Computed values

- low-density amorphous InGaZnO4 (4.75 g/cm³), O atom (of a hydroxyl; neighbours Zn at 1.96 Å (which has 4 O), Zn at 2.02 Å (4 O), In at 2.52 Å (5 O); H at 0.963 Å; 0.96 Å from the defect) at interstitial H (charge +1; as a hydroxyl; nearest metals Zn at 2.6 Å, Zn at 2.6 Å and In at 3.1 Å): LAK ΔSCF on r²SCAN geometries (remark: a learned potential made the glass; without the cell's charged background, about 0.2 eV higher per unit of positive charge) O 1s core-level binding energy shift relative to the O average in the defect-free film 2.25 eV
- α-cristobalite SiO2(101) with 4.9 single silanols per nm², O atom (in a molecule with no bond to the surface; bonded to H and C; accepting an H bond from O, donating an H bond to O) of intact adsorbed hexafluoroacetylacetone (enol), coverage 0.61 per nm²: PBEsol ΔSCF on r²SCAN+rVV10 geometries (remark: not checked against measurements) core-level O 1s binding-energy shift (relative to O bonded to H and C in gaseous Hhfac) 0.03 eV
- Si(100)-(2×1) slab with one NH2 at the same end of every dimer in a row and one H at the opposite end, O atom (bonded to 2 Si of the surface) of reacted H2O2 (split into H2O (with no bond to the surface) and O (on Si)), surface coverage 0.85 nm⁻²: r²SCAN ΔSCF on r²SCAN+rVV10 geometries (remark: not checked against measurements; other products may be lower) shift in oxygen 1s binding energy from that of oxygen bonded to hydrogen and oxygen in H2O2 vapor -5.35 eV, initial-state part of the O 1s shift (relative to O bonded to H and O in gaseous H2O2) -1.79 eV, final-state (screening) part of the O 1s shift (relative to O bonded to H and O in gaseous H2O2) -3.56 eV
- bare (111)-oriented aluminum surface, O atom (bonded to C, and to Al of the surface; accepting an H bond from O) of intact adsorbed acetylacetone (enol), surface coverage 0.91 nm⁻²: PBEsol ΔSCF on r²SCAN+rVV10 geometries (remark: not checked against measurements) core-level O 1s binding-energy shift (relative to O bonded to C in gaseous Hacac, after adding the adsorbate-free surface's work function) -1.66 eV
- monoclinic HfO2(001) sandwiched between Ti3AlC(001) electrodes, added O atom (bonded to 1 Al at 1.83 Å and 4 Ti at 2.03 to 2.06 Å; 4.1 Å into the electrode from the electrode's outer plane) at interstitial O (4.1 Å into the electrode from the electrode's outer plane) in a stack: r²SCAN ΔSCF (remark: atoms' shifts narrowly missed their lab check; one small model of the interface; the stack's own moments are left out; the shift's zero is unsure by a few tenths of an eV; includes this model's interface dipole) ΔE_B(O 1s) with respect to the mean E_B 3 to 5.5 Å from the metal in monoclinic HfO2(001) without the defect -0.10 eV
- SiO2 on Si(001) (model 4), O atom (bonded to 3 Si at 1.74 to 1.83 Å; 1.8 Å from the defect's centre; 6.1 Å into the amorphous SiO2 from the interface) at a Si dangling bond (backed by three O) (charge +1; 4.3 Å into the amorphous SiO2 from the interface) in a stack: PBEsol ΔSCF on HSE06 geometries (remark: atoms' shifts narrowly missed their lab check; one small model of the interface; a final state kept from drawing electrons into an empty level) ΔE_B(O 1s) referenced to the average line position inside the a-SiO2 layer without the defect 2.68 eV, O 1s initial-state shift with respect to the average binding energy in the interior of the amorphous SiO2 without the defect 3.07 eV, final-state contribution to the O 1s core-level shift relative to the mean line inside defect-free amorphous SiO2 -0.39 eV
- amorphous Ga2O3, O atom (neighbours Ga at 1.87 Å (which has 4 O), Ga at 1.91 Å (4 O), Ga at 1.94 Å (4 O); 2.06 Å from the defect) at an O vacancy (charge +2; the missing O was bonded to 3 Ga; nearest metals Ga at 1.9 Å, Ga at 2.0 Å, Ga at 2.1 Å, Ga at 2.7 Å and Ga at 2.9 Å): r²SCAN ΔSCF (remark: not checked against measurements; a learned potential made the glass; without the cell's charged background, about 0.2 eV higher per unit of positive charge) O 1s core-level binding energy shift relative to the O average in the defect-free film 0.80 eV
- amorphous Al2O3 with 7.2 OH groups/nm², O atom (bonded to H and C; accepting an H bond from O, donating an H bond to O) of intact adsorbed acetylacetone (enol), surface coverage 0.90 nm⁻²: PBEsol ΔSCF on r²SCAN+rVV10 geometries (remark: not checked against measurements; one small patch, and a learned potential made the glass; the surface is metastable, as it has a lower form) core-level O 1s binding-energy shift (relative to O bonded to H and C in gaseous Hacac) 0.49 eV
- amorphous 1:1:2 indium-gallium-zinc oxide, O atom (neighbours Ga at 1.87 Å (which has 4 O), Zn at 2.01 Å (4 O), Ga at 2.15 Å (5 O), In at 2.22 Å (5 O)), defect-free, melt-quenched sample 3: LAK ΔSCF on r²SCAN geometries (remark: not checked against measurements; a learned potential made the glass) O 1s core-level binding energy shift relative to the O average in the defect-free film 0.40 eV
- monoclinic HfO2 (P21/c), Si on Hf's site, charge 0, atom: O with 1 Si at 1.71 Å and 3 Hf at 2.35 to 2.77 Å, 1.7 Å from the defect: PBEsol ΔSCF on r²SCAN geometries (remark: such values missed their lab check) O 1s binding energy shift with respect to the corresponding site in the pristine bulk 0.29 eV, O 1s BE shift referenced to the mean over O sites in the pristine host 0.53 eV
- C (Fd-3m), O on C's site next to a vacancy of C, charge +2, atom: O with 3 C at 1.55 to 1.56 Å, part of the defect: HSE06 ΔSCF on r²SCAN geometries (remark: such values missed their lab check) O 1s binding energy minus that of interstitial oxygen in charge state 0 4.07 eV
- amorphous 4:2:3 indium-gallium-zinc oxide, O atom (neighbours Zn at 2.02 Å (which has 4 O), Zn at 2.05 Å (4 O), Zn at 2.11 Å (4 O), In at 2.13 Å (5 O); 2.62 Å from the defect) at an O vacancy (charge 0; the missing O was bonded to 2 In, 1 Ga and 1 Zn; nearest metals In at 1.7 Å, Zn at 1.9 Å, In at 2.5 Å, Ga at 2.6 Å and Zn at 3.5 Å): r²SCAN ΔSCF (remark: not checked against measurements; a learned potential made the glass; it may ionize in a larger cell) O 1s core-level binding energy shift relative to the O average in the defect-free film -0.45 eV
- hydroxylated monoclinic ZrO2(-111), with 4.5 bridging OH per nm², O atom (bonded to C, and to Zr of the surface; accepting an H bond from O) of intact adsorbed hexafluoroacetylacetone (enol), coverage 0.75 per nm²: HSE06 ΔSCF on r²SCAN+rVV10 geometries (remark: not checked against measurements; at best metastable, as a reacted form is lower; a bond of the surface opens) core-level O 1s binding-energy shift (relative to O bonded to C in gaseous Hhfac) -2.65 eV
- amorphous In-Zn-O with In:Zn = 1:3, O atom (of those within 4 Å) whose 1s level changes most at interstitial H (charge -1): r²SCAN ΔSCF (remark: not checked against measurements; a learned potential made the glass; without the cell's charged background, about 0.2 eV higher per unit of positive charge; some sites include a lasting rearrangement of the glass; most sites probably have a lower form) site-averaged O 1s CLS (16 sites, site BE minus mean O BE in the defect-free film) -0.31 eV, E_b(O 1s, lowest of 16 sites) − E_b(O 1s, defect-free film mean) -0.89 eV, O 1s core-level binding energy shift relative to the O average in the defect-free film (maximum over 16 sites) 0.59 eV, chemical shift of the O 1s binding energy with respect to its average in the defect-free film, averaged over the 5 O atoms bound to 2 In and 2 Zn -0.32 eV, chemical shift of the O 1s binding energy with respect to its average in the defect-free film, averaged over the 8 O atoms bound to 1 In and 3 Zn -0.19 eV